Calculations on ZrSiO4 in Cmmm with DFT-HSE06 yield a calculated Eg (direct) of 3.026 eV.

Calculations on Ba2HfPbO6 in P4/mmm (biaxially strained by +1.5% in the (001) plane, cell otherwise fixed) with HSE06@PBE yield a calculated Eg (direct) of 2.031 eV.

With DFT-PBEsol, we obtain for B2NP in Cm a calculated Eg (direct) of 1.014 eV.

With DFT-HSE06, we obtain for ordered Sb2Se0.5Te2.5 in P1 (ε_biax = +1% in the (010) plane) a calculated Eg (direct) of 0.405 eV.